Simulation summary

1. Ge (germanium), substitutional osmium atom (Os_Ge), minimum-energy configuration at every charge state: HSE06 (remark: one charge would lose its carrier to a band) (0/-) defect level above the top of the valence band 0.80 eV, pressure coefficient of the energy separation from the VBM up to the (0/-1) level 12 meV/GPa, shift per unit pressure of the (0/-1) trap depth measured from the conduction band edge, E_C − E_T 39 meV/GPa
2. gas-phase addition pathway from OsO4 + GeH4 to OsO2(GeH3O)(OH): transition-state theory with Eckart tunneling on ωB97M-V//ωB97X-D3(BJ) (remark: not checked against measurements; may be far slower at low pressure) log10 of the high-pressure-limit rate constant (cm³ molecule⁻¹ s⁻¹) at 100 °C -22.2, log10 of the high-pressure-limit rate constant (cm³ molecule⁻¹ s⁻¹) at 200 °C -20.1, log10 of the high-pressure-limit rate constant (cm³ molecule⁻¹ s⁻¹) at 300 °C -18.7, log10 of the high-pressure-limit rate constant (cm³ molecule⁻¹ s⁻¹) at 400 °C -17.7